{"formula": "Zr diffusion along the Σ9 (221)[1-10] symmetric tilt grain boundary in fcc Cu", "xc": "RPBE", "remark": "the same calculation in r2SCAN missed its lab check; may depend on the cell's width", "migration energy of the substitutional zirconium–copper vacancy complex along [11-4] [eV]": 1.57, "Zr interstitial/interstitialcy migration energy, [1-10] direction [eV]": 0.55}
{"formula": "zirconium interfacial diffusion at the coincidence-lattice interface of Cu(111) against Al-terminated Al2O3(0001) in its α phase", "case": "matched at 13:4 surface cells, rotated by 13.9°, Al2O3 strained by -4.2% and -4.2%", "xc": "DFT (r2SCAN)", "remark": "this method missed its lab check; an idealized interface; the cell's two interfaces act on each other across the thin layer", "migration energy of the substitutional zirconium–copper vacancy complex along [-101] [eV]": 2.87, "migration energy of the substitutional zirconium–copper vacancy complex along [1-21] [eV]": 2.87}